Simulation summary

When the reaction Ru(tmm)(CO)3 → Ru(tmm)(CO)2* + CO* (Ru(tmm)(CO)3 = tricarbonyl(trimethylenemethane)ruthenium) at a full inhibitor layer of ethanethiol (bound by EtSH → C2H5S* + ½ H2; 6.3 per nm²), less one molecule per cell, on clean (0001) facet of Ru (1.57 nm² supercell) is calculated with optB88-vdW//r2SCAN+rVV10 (remark: not checked against measurements; the inhibitors move aside, over an unknown barrier; the top may be a constrained point on the way into the layer), the transition-state energy (relative to the separated reactants) is 1.57 eV and the shift of the transition-state energy by the inhibitor (inhibited less uninhibited surface, each at its best site) is 4.72 eV.
When the reaction Ru(tmm)(CO)3 → C7H5O3Ru* + H* (by C-H scission; Ru(tmm)(CO)3 = tricarbonyl(trimethylenemethane)ruthenium) at a full inhibitor layer of butylphosphonic acid (bound by BuPO3H2 → PC4H10O3* + ½ H2; 5.4 per nm²) on clean (110) facet of W (1.48 nm² supercell) is calculated with rev-vdW-DF2//r2SCAN+rVV10 (remark: not checked against measurements; from a constrained structure, not a true saddle; the inhibitors move aside, over an unknown barrier), the transition-state energy (relative to the separated reactants) is 4.92 eV, the activation barrier (from the adsorbed state) is 5.29 eV and the shift of the transition-state energy by the inhibitor (inhibited less uninhibited surface, each at its best site) is 9.92 eV.
We ran optB88-vdW//r2SCAN+rVV10 on the reaction HfCpCl3 → HfCl3* + C5H5* (HfCpCl3 = trichloro(cyclopentadienyl)hafnium) at a full inhibitor layer of butanethiol (bound by BuSH → C4H9S* + ½ H2; 6.1 per nm²) on clean (111) facet of Cu (1.48 nm² supercell) (remark: not checked against measurements; a surface atom is drawn up, over an unknown barrier; from a constrained structure, not a true saddle; its electronic state is in doubt) and found that its transition-state energy (relative to the separated reactants) is 3.57 eV, its activation barrier (from the adsorbed state) is 4.11 eV and its shift of the transition-state energy by the inhibitor (inhibited less uninhibited surface, each at its best site) is 3.40 eV.
We ran rev-vdW-DF2//r2SCAN+rVV10 on the reaction [C4H9S]* + MoCp2H2 → H* + [C4H9S]MoH(C5H5)2 (MoCp2H2 = bis(cyclopentadienyl)dihydridomolybdenum) at a full inhibitor layer of butanethiol (bound by BuSH → C4H9S* + ½ H2; 5.6 per nm²) on bare TiN(100) (1.78 nm² cell) (remark: not checked against measurements; from a constrained structure, not a true saddle; the reference layer relaxed to a lower form) and found that its transition-state energy (relative to the separated reactants) is 4.36 eV and its activation barrier (from the adsorbed state) is 4.71 eV.
We ran ωB97M-V//r2SCAN+rVV10 on the reaction O-[C3H9Si]* + Hf(MeCp)2Me(OMe) → O-Hf(MeCp)2(OMe)* + [C3H9Si]Me (Hf(MeCp)2Me(OMe) = methoxo(methyl)bis(methylcyclopentadienyl)hafnium) at a full inhibitor layer of (dimethylamino)trimethylsilane (bound by SiMe3(NMe2) + H* → SiC3H9* + C2H7N; 2.8 per nm²) on amorphous SiO2 with 4.1 OH per nm² (1.45 nm² cell) (remark: not checked against measurements; from a constrained structure, not a true saddle; one patch of a glass that a learned potential made; the slab has a lower form) and found that its transition-state energy (relative to the separated reactants) is 2.79 eV and its activation barrier (from the adsorbed state) is 3.63 eV.
When the reaction [C4H9S]* + MoCp2H2 → H* + [C4H9S]MoH(C5H5)2* (MoCp2H2 = bis(cyclopentadienyl)dihydridomolybdenum) at a full inhibitor layer of butanethiol (bound by BuSH → C4H9S* + ½ H2; 5.9 per nm²), less one molecule per cell, on clean (110) facet of Mo (1.54 nm² supercell) is calculated with r2SCAN+rVV10 (remark: not checked against measurements; the top may be a constrained point on the way into the layer), the transition-state energy (relative to the separated reactants) is 0.53 eV.
We ran optB88-vdW//r2SCAN+rVV10 on the reaction [C6H5N]H* + Hf(NMe2)4 → [C6H5N]Hf(NMe2)3* + HNMe2 (Hf(NMe2)4 = tetrakis(dimethylamido)hafnium) at a full inhibitor layer of aniline (bound by aniline + OH* → C6H6N* + H2O; 3.9 per nm²), less one molecule per cell, on amorphous Ta2O5 with 4.7 OH/nm² (1.27 nm² supercell) (remark: not checked against measurements; from a constrained structure, not a true saddle; one patch of a glass that a learned potential made; the slab has a lower form; the true top may be higher) and found that its transition-state energy (relative to the separated reactants) is -0.43 eV and its activation barrier (from the adsorbed state) is 0.57 eV.
When the reaction Al-O + H2O → Al-OH + H-O of one molecule with one Al-O bond in amorphous phase of Al2O3 (mean of representative bonds, n = 3) is calculated with PBE0-D3(BJ) on r2SCAN+rVV10 geometries (remark: barely checked against measurements; a learned potential made the glass; probably about 0.2 eV too low, to judge by coupled cluster on molecules; the search is unsure in glasses with a metal; many such bonds gave no path; at some sites the attacked bond doesn't fully break; at some sites it includes a lasting rearrangement of the glass; at some sites a higher saddle may lie on the way), the transition-state energy (relative to the free gas and the empty glass) is 1.91 eV.
When the reaction N-H* + Ru(EtCp)(dmpd) → N-Ru(EtCp)* + Hdmpd (Ru(EtCp)(dmpd) = (2,4-dimethylpentadienyl)(ethylcyclopentadienyl)ruthenium) at a full inhibitor layer of butanal (bound by butanal → C4H8O*; 0.9 per nm²) on amorphous Si3N4 with surface densities of 4.3 NH2 and 4.3 NH per nm² (1.16 nm² supercell) is calculated with HSE06-D3(BJ)//r2SCAN+rVV10 (remark: not checked against measurements; from a constrained structure, not a true saddle; its edge-sharing tetrahedra may be unusually reactive; one patch of a glass that a learned potential made; the slab has a lower form), the transition-state energy (relative to the separated reactants) is 0.59 eV and the shift of the transition-state energy by the inhibitor (inhibited less uninhibited surface, each at its best site) is 0.35 eV.
When the reaction Zr-O + H2O → Zr-OH + H-O of one molecule with one Zr-O bond in non-crystalline ZrO2 (for one representative 2.05 Å Zr–O bond, attacked Zr coordinated by 6 O, leaving O by 3 Zr, at 99° and 125° to the breaking bond) is calculated with rev-vdW-DF2 on r2SCAN+rVV10 geometries (remark: barely checked against measurements; a learned potential made the glass; other bonds change too; probably about 0.2 eV too low, to judge by coupled cluster on molecules; the search is unsure in glasses with a metal; the attacked bond doesn't fully break), the transition-state energy (relative to the free gas and the empty glass) is 1.93 eV.
We ran HSE06-D3(BJ)//r2SCAN+rVV10 on the reaction O-H* + Hf(NMe2)4 → O-Hf(NMe2)3* + HNMe2 (Hf(NMe2)4 = tetrakis(dimethylamido)hafnium) at a full inhibitor layer of 1,2,4-triazole (bound by triazole + OH* → C2H2N3* + H2O; 4.2 per nm²), less one molecule per cell, on amorphous HfO2 with 6.7 OH/nm² (1.19 nm² supercell) (remark: not checked against measurements; one patch of a glass that a learned potential made; the top may be a constrained point on the way into the layer) and found that its transition-state energy (relative to the separated reactants) is -0.69 eV and its shift of the transition-state energy by the inhibitor (inhibited less uninhibited surface, each at its best site) is 1.37 eV.
When the reaction Si-CH3 + H2O → Si-OH + CH4 of one molecule with one Si-CH3 bond in hydrogenated amorphous silicon carbonitride (SiCN:H) with 39% H (modelled as Si36N22C28H54) (at one 1.86 Å bond picked as typical, with the attacked Si bonded to 2 N and 2 C, and the leaving C to 3 H and 1 Si at angles of 110°, 110° and 113° to the bond) is calculated with rev-vdW-DF2 on r2SCAN+rVV10 geometries (remark: barely checked against measurements; the glass is a bond-switching model; probably about 0.2 eV too low, to judge by coupled cluster on molecules), the transition-state energy (relative to the free gas and the empty glass) is 1.74 eV and the activation barrier (from the molecule's lowest state beside the bond) is 2.21 eV.
When the reaction O-H* + Hf(NMe2)4 → O-Hf(NMe2)3* + HNMe2 (Hf(NMe2)4 = tetrakis(dimethylamido)hafnium) at a full inhibitor layer of butylphosphonic acid (bound by BuPO3H2 + OH* → PC4H10O3* + H2O; 3.4 per nm²) on amorphous TiO2 with 4.1 OH per nm² (1.46 nm² cell) is calculated with r2SCAN+rVV10 (remark: not checked against measurements; from a constrained structure, not a true saddle; one patch of a glass that a learned potential made), the transition-state energy (relative to the separated reactants) is 5.02 eV, the activation barrier (from the adsorbed state) is 6.04 eV and the shift of the transition-state energy by the inhibitor (inhibited less uninhibited surface, each at its best site) is 7.21 eV.